Computed values

We ran DFT-r2SCAN on substitutional Zn on an In site near the amorphous HfO2/amorphous In2O3 interface (depth in a-In2O3 = 3.1 Å, relative to interface 1) (remark: one site in one model; the glass itself may hold the carrier; includes a wider rearrangement of the stack; involves a charge at which the stack's own anions bond to each other; the same calculation in HSE06 missed its lab check) and found that its Fermi level above the amorphous In2O3 VBM at which charge states +2 and +1 have equal formation energy is 0.09 eV and its Fermi level above the amorphous In2O3 VBM at which charge states +1 and -1 have equal formation energy is 0.71 eV.